When Pd2CoSi6 [I4/mmm, tetragonal] is calculated with PBE (remark: without LO-TO splitting), the maximum zone-center phonon frequency (no LO-TO splitting) is 380 1/cm.
When Al2ScBiO6 [R3, rhombohedral] is calculated with PBEsol, the formation energy is -2.69 eV atom⁻¹.